PBE0-D3(BJ) predicts that the gas-phase reaction Ba(OtBu)2 → Ba(OtBu) + OtBu has a Ba-L bond length in the reactant (L = leaving ligand, bound through O) of 2.252 Å, a summed Wiberg-Mayer bond order to the departing ligand of 0.34, a relaxed force constant (1/compliance constant) of the scissile bond of 175 N/m, a total Bader charge of the departing ligand in the reactant complex of -0.79 e and an electronic bond dissociation energy without fragment relaxation of 389 kJ/mol.